First-principles data

## gaseous BMe3(PH3), name: trimethyl(phosphine)boron
B2GP-PLYP-D3(BJ)//ωB97X-D3(BJ) results
remark: not checked against measurements; an electronic state is unsure
vertical ionisation energy (VIE): 9.89 eV

## amorphous In-Ga-Zn-O (In:Ga:Zn = 1:3:2), Zn atom (bonded to 4 O; 3.99 Å from the defect) at an O vacancy holding one H (charge +1; as H on metal; the missing O was bonded to 3 Ga; nearest metals Ga at 1.7 Å, Ga at 1.9 Å, Ga at 2.0 Å, Zn at 3.5 Å and Zn at 3.5 Å)
HSE06 on r2SCAN geometries results
remark: such values missed their lab check; a learned potential made the glass
⁶⁷Zn NMR quadrupolar coupling parameter C_Q: -14.7 MHz

## gas-phase reaction SiI(NMe2)3 → Si(NMe2)3 + I
PBE0-D3(BJ) results
ΔH_diss(298 K) of the bond: 337.6 kJ/mol
reaction entropy at 298 K and 1 bar: 148 J/(mol K)

## GaCl3-adsorbed α-quartz SiO2 (0001) surface, 9.7 geminal silanol groups/nm², not dissociated, surface concentration 0.70E14 cm-2
r2SCAN+rVV10 results
Bader charge on the adsorbate (net, positive for electron loss): -0.06 e
ΔE_vac on adsorption: 0.54 eV

## Ni_4 on single-layer MoS2, prior to any reaction with the substrate
rev-vdW-DF2 results
remark: the same calculation in r2SCAN+rVV10 missed its lab check
energy of the heaped or upright form less the flat-lying form: 0.45 eV

## bare Ru(0001) slab, (cyclopentadienyl)tris(dimethylamido)hafnium adsorbed on a full inhibitor layer of acetylacetone (enol) (bound by Hacac → C5H7O2* + ½ H2; 2.5 per nm²), 1.57 nm² slab cell, gas phase at 10 Pa
transition-state theory on rev-vdW-DF2//r2SCAN+rVV10 results
remark: not checked against measurements; with estimated vibrations
log10 θ_eq of the intact molecule at 250 °C, neglecting reactions: -7.8

## InGaZnO4 in P2/m, fluorine–nitrogen complex (FO–NO), no cation disorder, lowest-energy defect geometry at each charge
r2SCAN meta-GGA results
remark: the pair may not be bound; the supercell may bias an open shell's anisotropy; not checked against measurements
lowest eigenvalue of the elastic dipole tensor in charge state +3, with the Fermi level at the VBM (positive for lattice expansion): 9.6 eV
P_2 (principal elastic dipole components ordered P_1 ≤ P_2 ≤ P_3, positive = expansive), q = +3, E_F = E_VBM: 15.6 eV
highest principal component of the elastic dipole tensor, P_max (charge state +3, Fermi level at the valence band maximum, positive for expansion of the host): 30.6 eV

## interstitial H in amorphous In-Ga oxide (In:Ga = 1:5), 180-atom sample no. 2, Fermi level at the conduction band minimum, against ½H2
HSE06 hybrid DFT results
remark: a learned potential made the glass; not checked against measurements; includes a lasting rearrangement of the glass
minimum E_form over sites (q = -1, hydroxyl next to 2 trapped electrons): -0.24 eV